Calculated properties

ZrHfPt (P4/nmm, tetragonal) (on the lattice of ZrTiPt) was studied in MS1 (remark: doubtful), where its mean density of states in a window of roughly ±0.2 eV centred on EF equals 0.484 states/eV per atom.
Within LAK, BaScMg2In2 (P-3m1, trigonal) is found to have a mean density of states in a window of roughly ±0.2 eV centred on EF of 0.587 states/eV per atom.
CaPtAs (P-6m2, hexagonal) (on the lattice of LaPtAs) was studied in WC, where its mean density of states in a window of roughly ±0.2 eV centred on EF equals 0.482 states/eV per atom and its average electron speed at the Fermi level equals 5.825 10⁵ m/s.
Within optB88-vdW, TiGaB (P-6m2, hexagonal) is found to have a mean density of states in a window of roughly ±0.2 eV centred on EF of 0.174 states/eV per atom and an average electron speed at the Fermi level of 2.897 10⁵ m/s.
Ba2NiCu (R3m) (on the lattice of Ba2PtCu) was studied in optPBE-vdW, where its mean density of states in a window of roughly ±0.2 eV centred on EF equals 0.936 states/eV per atom and its average electron speed at the Fermi level equals 3.003 10⁵ m/s.
Within HSE06, La4Cd3Ga (R-3m, rhombohedral) is found to have a mean density of states in a window of roughly ±0.2 eV centred on EF of 1.030 states/eV per atom.
HfRh2Cu (Fm-3m, cubic) was studied in LDA, where its mean density of states in a window of roughly ±0.2 eV centred on EF equals 0.868 states/eV per atom and its average electron speed at the Fermi level equals 2.739 10⁵ m/s.
Within r2SCAN, Zr2Fe2Al (Immm) (+3% uniaxial strain along [100]) is found to have a mean density of states in a window of roughly ±0.2 eV centred on EF of 0.638 states/eV per atom, a strain-induced change in total energy of 6.004 meV atom⁻¹ and a σ_uniaxial (tensile > 0) of 4.093 GPa.
Within r2SCAN, marcasite-type ruthenium dinitride (at 9 GPa) is found to have a mean density of states in a window of roughly ±0.2 eV centred on EF of 0.322 states/eV per atom.
CdNi (R-3m, rhombohedral) was studied in vdW-DF-C09, where its mean density of states in a window of roughly ±0.2 eV centred on EF equals 0.890 states/eV per atom.
Within vdW-DF-cx, Ir3Mg (Cmmm, orthorhombic) is found to have a mean density of states in a window of roughly ±0.2 eV centred on EF of 0.780 states/eV per atom and an average electron speed at the Fermi level of 4.995 10⁵ m/s.
Within HSE06, TiPd7 (I4/mmm) (+2.4% biaxial strain in the (100) plane) is found to have a mean density of states in a window of roughly ±0.2 eV centred on EF of 0.460 states/eV per atom, a strain-induced change in total energy of 9.255 meV atom⁻¹ and an average in-plane stress (tensile positive) of 3.799 GPa.
HfPd6Zn (P4/mmm, tetragonal) (+0.75% biaxial strain in the (001) plane) was studied in r2SCAN, where its mean density of states in a window of roughly ±0.2 eV centred on EF equals 0.729 states/eV per atom, its strain-induced change in total energy equals 0.600 meV atom⁻¹ and its average in-plane stress (tensile positive) equals 0.937 GPa.
Re5Ga (Cmmm, orthorhombic) (-1.5% biaxial strain in the (100) plane) was studied in LAK, where its mean density of states in a window of roughly ±0.2 eV centred on EF equals 0.812 states/eV per atom.
Within r2SCAN+rVV10, YAuNiGe2 (I-4m2) is found to have a mean density of states in a window of roughly ±0.2 eV centred on EF of 0.394 states/eV per atom.
Within BEEF-vdW, Y3AuAg2 (P-3m1, trigonal) is found to have a mean density of states in a window of roughly ±0.2 eV centred on EF of 0.706 states/eV per atom.
Within r2SCAN, TiRhCu4 (F-43m, cubic) is found to have a mean density of states in a window of roughly ±0.2 eV centred on EF of 0.723 states/eV per atom, an orientationally averaged unscreened plasma frequency of 3.562 eV and a ρ × λ (directional average) of 11.29 10⁻¹⁶ Ω m².
Within SCAN+rVV10, RuPdGa2 (Fm-3m, cubic) is found to have a mean density of states in a window of roughly ±0.2 eV centred on EF of 0.405 states/eV per atom and an average electron speed at the Fermi level of 4.826 10⁵ m/s.
Pt2Au3 (R-3m) (+1% biaxial strain in the (0001) plane) was studied in LDA, where its mean density of states in a window of roughly ±0.2 eV centred on EF equals 0.483 states/eV per atom.
TiZnIn2 (P4/mmm, tetragonal) was studied in HISS, where its mean density of states in a window of roughly ±0.2 eV centred on EF equals 0.253 states/eV per atom and its average electron speed at the Fermi level equals 7.683 10⁵ m/s.
YGe2 (P6/mmm) (on the lattice of YSi2) was studied in LDA, where its mean density of states in a window of roughly ±0.2 eV centred on EF equals 0.531 states/eV per atom and its average electron speed at the Fermi level equals 7.295 10⁵ m/s.
Rh2ZnIn (P4/mmm, tetragonal) (-1% biaxial strain in the (110) plane) was studied in LDA, where its mean density of states in a window of roughly ±0.2 eV centred on EF equals 0.326 states/eV per atom and its average electron speed at the Fermi level equals 5.996 10⁵ m/s.
LaCuO3 (R-3c, rhombohedral) was studied in MS2, where its mean density of states in a window of roughly ±0.2 eV centred on EF equals 0.258 states/eV per atom.
AlB3N3Sb (R3m, rhombohedral) (on the lattice of AlB3N3As) was studied in MS-PBEl, where its mean density of states in a window of roughly ±0.2 eV centred on EF equals 0.130 states/eV per atom.